The reaction O-H* + SiMe2(NMe2)2 → O-SiMe2(NMe2)* + HNMe2 (SiMe2(NMe2)2 = bis(dimethylamino)dimethylsilane) on (0001) surface of β-Si₃N₄ with 6.0 OH and 6.0 NH groups per square nanometre (surface cell area 1.50 nm², p = 10 Pa) was studied in transition-state theory on ωB97M-V//r²SCAN+rVV10 (remark: r2SCAN+rVV10 missed its lab check on sticking probabilities; a lower path may exist; the slab has a lower form), where its Arrhenius activation energy of the reaction from the adsorbed state (250 °C) equals 0.76 eV, its log10 of the rate constant of the reaction from the adsorbed state in s⁻¹ (250 °C) equals 4.1, its log10 of the reverse rate constant in s⁻¹ (250 °C) equals -5.5 and its log10 of the reaction probability per collision (250 °C) equals -5.6.
Within transition-state theory on optB88-vdW//r²SCAN+rVV10, the reaction O-H* + RuCp2 → O-Ru(C5H5)* + CpH (RuCp2 = bis(cyclopentadienyl)ruthenium) at a full inhibitor layer of acetic acid (bound by AcOH + OH* → C2H3O2* + H2O; 0.7 per nm²) on methyl-functionalized amorphous SiO₂ (model of SiOCH) with 2.8 Si-CH₃/nm² and 1.4 OH/nm² (surface cell area 1.45 nm², p = 10 Pa) (remark: not checked against measurements; one patch of a glass that a learned potential made; the slab may have a lower form; with estimated vibrations) is found to have a Arrhenius activation energy of the reaction from the adsorbed state (250 °C) of 2.21 eV, a log10 of the rate constant of the reaction from the adsorbed state in s⁻¹ (250 °C) of -9.3, a log10 of the reverse rate constant in s⁻¹ (250 °C) of 6.9, a Arrhenius activation energy of desorption of the gaseous product (250 °C) of 1.33 eV, a log10 of the rate constant of desorption of the gaseous product in s⁻¹ (250 °C) of 5.7 and a log10 of the reaction probability per collision (250 °C) of -20.8.
Within transition-state theory on HSE06-D3(BJ)//r²SCAN+rVV10, the reaction [C4H9O3P]H* + Mo(NtBu)2(NMe2)2 → [C4H9O3P]Mo(NtBu)2(NMe2)* + HNMe2 (Mo(NtBu)2(NMe2)2 = bis(tert-butylimido)bis(dimethylamido)molybdenum) at a full inhibitor layer of butylphosphonic acid (bound by BuPO3H2 + OH* → PC4H10O3* + H2O; 5.4 per nm²) on amorphous Al₂O₃ with 7.2 OH/nm² (surface cell area 1.11 nm², p = 10 Pa) (remark: not checked against measurements; crowded by its periodic images; one patch of a glass that a learned potential made; the reference layer relaxed to a lower form; the slab has a lower form; with estimated vibrations) is found to have a Arrhenius activation energy of the reaction from the adsorbed state (250 °C) of 1.29 eV and a log10 of the rate constant of the reaction from the adsorbed state in s⁻¹ (250 °C) of 0.1.
Within transition-state theory on rev-vdW-DF2//r²SCAN+rVV10, the reaction Mo(cht)(CO)3 → Mo(cht)(CO)2* + CO* (Mo(cht)(CO)3 = tricarbonyl(cycloheptatriene)molybdenum) at a full inhibitor layer of acetic acid (bound by AcOH → C2H3O2* + ½ H2; 7.4 per nm²), less one molecule per cell, on bare W(110) (1.48 nm² cell, gas at 10 Pa) (remark: not checked against measurements; a lower path may exist; an unconfirmed saddle; with estimated vibrations) is found to have a Arrhenius activation energy of the reaction from the adsorbed state (250 °C) of 1.87 eV, a log10 of the rate constant of the reaction from the adsorbed state in s⁻¹ (250 °C) of -8.4, a log10 of the reverse rate constant in s⁻¹ (250 °C) of -6.4 and a log10 of the reaction probability per collision (250 °C) of -23.1.
The reaction thiophene → C4H3S* + H* (by C-H scission) on bare (0001) face of ruthenium (surface cell area 1.01 nm², p = 10 Pa) was studied in transition-state theory on r²SCAN+rVV10 (remark: this method missed its lab check on sticking probabilities; with estimated vibrations), where its Arrhenius activation energy of the reaction from the adsorbed state (250 °C) equals 0.74 eV, its log10 of the prefactor of the reaction from the adsorbed state in s⁻¹ (250 °C) equals 13.5, its log10 of the rate constant of the reaction from the adsorbed state in s⁻¹ (250 °C) equals 6.4, its log10 of the reverse rate constant in s⁻¹ (250 °C) equals 7.7 and its log10 of the reaction probability per collision (250 °C) equals 0.0.
Within transition-state theory on r²SCAN+rVV10, the reaction Hf(NO3)4 → HfN4O12* (with its ring open) at a full inhibitor layer of aniline (bound by aniline → C6H6N* + ½ H2; 5.4 per nm²) on bare Cu(111) (1.48 nm² cell, gas at 10 Pa) (remark: not checked against measurements; a surface atom is drawn up, over an unknown barrier; an unconfirmed saddle; its electronic state is in doubt; with estimated vibrations) is found to have a Arrhenius activation energy of the reaction from the adsorbed state (250 °C) of 1.42 eV, a log10 of the prefactor of the reaction from the adsorbed state in s⁻¹ (250 °C) of 13.0, a log10 of the rate constant of the reaction from the adsorbed state in s⁻¹ (250 °C) of -0.7, a log10 of the reverse rate constant in s⁻¹ (250 °C) of 3.9 and a log10 of the forward rate per site in s⁻¹, ignoring the reverse reaction (250 °C) of -10.7.
Within transition-state theory on ωB97M-V//r²SCAN+rVV10, the reaction O-H* + Hf(NMe2)4 → O-Hf(NMe2)3* + HNMe2 (Hf(NMe2)4 = tetrakis(dimethylamido)hafnium) at a full inhibitor layer of aniline (bound by aniline + OH* → C6H6N* + H2O; 4.2 per nm²), less one molecule per cell, on amorphous HfO2 with 6.7 OH per nm² (1.19 nm² cell, gas at 10 Pa) (remark: not checked against measurements; a surface atom is drawn up, over an unknown barrier; an unconfirmed saddle; one patch of a glass that a learned potential made; with estimated vibrations) is found to have a Arrhenius activation energy of the reaction from the adsorbed state (250 °C) of 1.27 eV, a log10 of the rate constant of the reaction from the adsorbed state in s⁻¹ (250 °C) of -3.0, a log10 of the reverse rate constant in s⁻¹ (250 °C) of 4.6 and a log10 of the reaction probability per collision (250 °C) of -12.6.